Simulation summary

[DFT-r2SCAN] Ba(OCN)I [Pnma, #62]: electronic band gap at the r2SCAN level without SOC = 5.09 eV
[r2SCAN+U+rVV10 shifted to the HSE06 gap] RbAgCoBr5 [C2/c]: 589 nm refractive index for polarization 6° off the c-axis = 1.47, refractive index (589 nm, nearly ⊥ bc plane) = 1.88, n_b(589 nm) = 2.47
[DFT-r2SCAN] SrIr3 [R-3m]: average partial charge on strontium by Bader partitioning = 1.36 e, average partial charge on iridium by Bader partitioning = -0.45 e
[DFT-r2SCAN] Ti5Zn [P-62m, #189]: interband imaginary permittivity ε″ at 0.5 eV = 69, interband imaginary permittivity ε″ at 0.75 eV = 70, interband imaginary permittivity ε″ at 1 eV = 50, interband imaginary permittivity ε″ at 1.25 eV = 39, interband imaginary permittivity ε″ at 1.5 eV = 36, interband imaginary permittivity ε″ at 2 eV = 23